Task: estimate the TM result for a Rb dopant on a Cs site in Cs₂SrCdAs₂ (No. 115) (1 in 8).
Answer: substitutional energy 0.1 eV

Q: What does r²SCAN give for As substituting for Si (3-fold site) in ZrPtSi2 (Cmcm) (1 in 36)?
A: The substitutional energy is 0.8 eV.